Simulation summary

We ran HSE06-D3(BJ)//r2SCAN+rVV10 on the reaction PCl3(g) → PCl2* + Cl* (dissociative adsorption; PCl2 goes to the Si adatom and Cl to the Si rest atom) at an adatom and the nearest rest atom (bare Si and bare Si) on unpassivated Si(111)-2×2 surface with silicon adatoms (surface cell area 1.54 nm²) (remark: r2SCAN+rVV10 missed its lab check on barriers) and found that its activation barrier (from the adsorbed state) is 0.29 eV, its transition-state energy (relative to the separated reactants) is -0.47 eV, its reverse barrier is 2.54 eV and its overall barrier (largest rise from any state to a later one) is 0.29 eV.

We ran RPBE//r2SCAN+rVV10 on the etch step (*Ge)SiCl3 → *GeCl + SiCl2(g) (SiCl2 leaving) on Ge(111), with one H on each top Ge atom (1.25 nm² cell) (remark: r2SCAN+rVV10 missed its lab check on barriers; the saddle covers only part of the step) and found that its activation barrier is 1.74 eV and its overall barrier (largest rise from any state to a later one, desorption included) is 1.74 eV.

We ran HSE06-D3(BJ)//r2SCAN+rVV10 with a CCSD(T) cluster correction on the etch step (*N)2(*NH)SiF + HF(g) → (*N)2SiF2···*NH2 (HF adding across the Si-N back bond (to *NH), with a neighbouring group of the surface as the proton's relay) on OH/NH-terminated β-Si3N4(0001) (6.0 OH/nm², 6.0 NH/nm²) (1.50 nm² supercell) (remark: r2SCAN+rVV10 missed its lab check on barriers; the surface is metastable, as it has a lower form) and found that its activation barrier (from the adsorbed state) is 1.49 eV.

When the reaction O-Zr(C5H5)(NMe2)2* + H2O → O-Zr(C5H5)(NMe2)(OH)* + HNMe2 (co-reactant's ligand exchange; following O-H* + ZrCp(NMe2)3 → O-Zr(C5H5)(NMe2)2* + HNMe2; the grafted Zr is bonded to two O of the surface) on hydroxylated m-HfO2(-111), OH_t = 2.3 nm⁻² and OH_br = 2.3 nm⁻² (t = terminal, br = bridging) (surface cell area 1.31 nm²) is calculated with rev-vdW-DF2//r2SCAN+rVV10 (remark: r2SCAN+rVV10 missed its lab check on barriers; a higher saddle may lie on the way; the barrier may be largely the molecule's release from another site), the activation barrier (from the adsorbed state) is 1.99 eV, the transition-state energy (relative to the separated reactants) is 0.82 eV and the reverse barrier (from the adsorbed products) is 0.80 eV.

When the reaction O-WCl4* + BEt3 → O-WEtCl3* + BEt2Cl (ligand swap with a co-reactant; following O-H* + WCl5 → O-WCl4* + HCl; the grafted W is bonded to one O and one OH of the surface) on silanol-terminated SiO2(101) in the α-cristobalite structure, αOH = 4.9 OH/nm² (single silanols only) (surface cell area 1.63 nm²) is calculated with RPBE//r2SCAN+rVV10 (remark: not checked against measurements; the reference surface relaxed to a lower form), the activation barrier (from the adsorbed state) is 0.97 eV, the transition-state energy (relative to the separated reactants) is 1.33 eV, the reverse barrier (from the adsorbed products) is 0.72 eV and the overall barrier (largest rise from any state to a later one, desorption included) is 1.33 eV.

We ran rev-vdW-DF2//r2SCAN+rVV10 on the reaction AsH2C(CH3)3(g) → AsHC(CH3)3* + H* (dissociative adsorption; AsHC(CH3)3 goes to the In atom and H to the P atom) at two top atoms that face each other across a trough (bare In and bare P) on clean InP(110) (1.47 nm² cell) (remark: r2SCAN+rVV10 missed its lab check on barriers) and found that its activation barrier (from the adsorbed state) is 0.37 eV, its transition-state energy (relative to the separated reactants) is -0.49 eV and its reverse barrier is 0.26 eV.

We ran RPBE//r2SCAN+rVV10 on the etch step *OH + *OH → *O + H2O(g) (H2O forming from OH and a neighbouring OH; once the site has reacted with 2 HF) on pristine bixbyite In2O3(111) (1.78 nm² supercell) (remark: not checked against measurements; the initial surface may have a lower form) and found that its activation barrier is 1.38 eV.

We ran RPBE//r2SCAN+rVV10 on the reaction Mg(C5H5)2(g) + H* → MgC5H5* + C5H6(g) (exchange with a surface group; the molecule's C atom bonds to the surface group's H atom, and the rest of the molecule stays on the surface) at a surface N adatom on GaN(0001)-2×2, N adatom structure, H-covered (surface cell area 1.05 nm²) (remark: not checked against measurements; the saddle covers only part of the step) and found that its activation barrier (largest rise from a minimum to a saddle) is 1.56 eV and its reverse barrier (largest rise from a minimum to a saddle) is 0.59 eV.

We ran RPBE//r2SCAN+rVV10 on the reaction MeOH → OMe* + H* (dissociative adsorption) on clean (001) facet of monoclinic WO3 (surface cell area 1.08 nm²) (remark: r2SCAN+rVV10 missed its lab check on barriers; the saddle may be that of another motion) and found that its activation barrier (from the adsorbed state) is 1.42 eV, its transition-state energy (relative to the separated reactants) is 1.10 eV and its reverse barrier is 0.02 eV.

We ran ωB97M-V//r2SCAN+rVV10 on the ligand transfer F* + BCl3 → Cl* + BFCl2, which hands Cl to a top Sc atom (originally bonded to 5 F; already with 1 Cl in place of as many F) on ScF3(100) at its fivefold site (1.62 nm² cell) (remark: r2SCAN+rVV10 missed its lab check on barriers; a higher saddle may lie on the way; a lower path may exist; other bonds change too; the barrier may be largely the molecule's release from another site; the saddle covers only part of the step; the saddle may be that of another motion) and found that its activation barrier (from the adsorbed state) is 0.99 eV, its transition-state energy (relative to the separated reactants) is -0.46 eV and its reverse barrier (from an intermediate) is 0.81 eV.

When the etch step H2O2(g) → H2O (near the surface, with no covalent bond to it) + O (on the site's neighbour Ge and a further Ge), with the surface's Ge-Ge parted (the first reaction of H2O2 near the Si-Ge back bond of (*Ge)(*GeH)(*Si)SiH) on (100) surface of Si0.5Ge0.5 in the 2×1 reconstruction with one H at each end of every dimer (near the site: one Ge that starts bonded to Si at 2.40, Ge at 2.43, Ge at 2.45 and Ge at 2.45 Å, 1.22 nm² cell) is calculated with HSE06-D3(BJ)//r2SCAN+rVV10 (remark: r2SCAN+rVV10 missed its lab check on barriers; another bond may react more easily; one random arrangement of the alloy), the activation barrier (from the adsorbed state) is 1.20 eV, the transition-state energy (relative to the separated reactants) is 0.91 eV and the overall barrier (largest rise from any state to a later one) is 1.20 eV.

We ran r2SCAN+rVV10 on the etch step *RuCl + *Cl → RuCl2(g) (the Ru is an adatom, and takes Cl from the terrace) on (110) surface of RuAl with 6.0 terrace Cl per nm² (surface unit cell of 1.00 nm²) (remark: not checked against measurements; r2SCAN+rVV10's magnetism here may be an artefact) and found that its activation barrier is 0.69 eV and its reverse barrier (from the adsorbed products) is 0.49 eV.

When the ligand transfer O* + Hacnac → O-H* + acnac* (acnac = 4-iminopent-2-en-2-olate), which hands acnac to a top Y atom (originally bonded to 5 O) on clean Y2O3(111) surface of the bixbyite phase (surface unit cell of 1.94 nm²) is calculated with r2SCAN+rVV10 (remark: not checked against measurements; the ligand ends on another atom), the activation barrier (from the adsorbed state) is 0.06 eV, the transition-state energy (relative to the separated reactants) is -1.86 eV, the reverse barrier is 0.62 eV and the overall barrier (largest rise from any state to a later one) is 0.06 eV.

We ran rev-vdW-DF2//r2SCAN+rVV10 on the reaction In(CH3)2* → InCH3* + CH3* (decomposition of an adsorbed fragment; the group's CH3 moves to a surface Ga atom that is three or more bonds from its site, and its In atom bonds to a surface Ga atom that is bonded to its site) at two bonded surface atoms (Ga-CH3 and Sb-In(CH3)2) on otherwise clean GaSb(110) (1.58 nm² cell) (remark: r2SCAN+rVV10 missed its lab check on barriers; the surface rearranged as it relaxed) and found that its activation barrier is 0.95 eV and its reverse barrier is 0.89 eV.

We ran ωB97M-V//r2SCAN+rVV10 on the reaction O-Al(OiPr)2* + H2O → O-Al(OH)(OiPr)* + iPrOH (co-reactant's ligand exchange; following O-H* + Al(OiPr)3 → O-Al(OiPr)2* + iPrOH; the grafted Al is bonded to one O and two OH of the surface) on α-phase Al2O3(0001) surface after hydroxylation, with an areal density of bridging OH of 15.3 nm⁻² (surface cell area 1.37 nm²) (remark: r2SCAN+rVV10 missed its lab check on barriers) and found that its activation barrier (from the adsorbed state) is 0.45 eV, its transition-state energy (relative to the separated reactants) is -0.24 eV, its reverse barrier (from the adsorbed products) is 0.13 eV and its overall barrier (largest rise from any state to a later one, desorption included) is 0.86 eV.

When the reaction Hf-O + H2 → Hf-H + H-O of one molecule with one Hf-O bond in amorphous Hf2Si2O5N2 (at one 2.17 Å bond picked as typical, with the attacked Hf bonded to 6 O and 1 N, and the leaving O to 1 Si and 2 Hf at angles of 98° and 121° to the bond) is calculated with r2SCAN+rVV10 (remark: barely checked against measurements; a learned potential made the glass; other bonds change too; probably about 0.2 eV too low, to judge by coupled cluster on molecules; the search is unsure in glasses with a metal; includes the molecule's move from another atom, where it may react more easily; the attacked bond doesn't fully break), the activation barrier (from the molecule's lowest state beside the bond) is 1.58 eV.

When the reaction O-H* + Ta(NtBu)(NEt2)3 → O-Ta(NtBu)(NEt2)2* + HNEt2 (first ligand exchange) on hydroxylated monoclinic ZrO2(001) with 7.5 bridging OH/nm² (surface cell area 1.07 nm²) is calculated with rev-vdW-DF2//r2SCAN+rVV10 (remark: r2SCAN+rVV10 missed its lab check on barriers; a lower path may exist; crowded by its periodic images), the activation barrier (from the adsorbed state) is 0.52 eV, the transition-state energy (relative to the separated reactants) is -0.87 eV and the reverse barrier (from the adsorbed products) is 0.65 eV.

When the reaction PH2* → PH* + H* (decomposition of an adsorbed fragment; the group's H moves to a surface Al atom that is two bonds from its site, and its P atom bonds to a surface As atom that is three or more bonds from its site) at two bonded surface atoms (Al-PH2 and As-H) on otherwise clean AlAs(110) (1.36 nm² cell) is calculated with RPBE//r2SCAN+rVV10 (remark: r2SCAN+rVV10 missed its lab check on barriers; a lower path may exist), the activation barrier is 1.69 eV and the reverse barrier is 0.91 eV.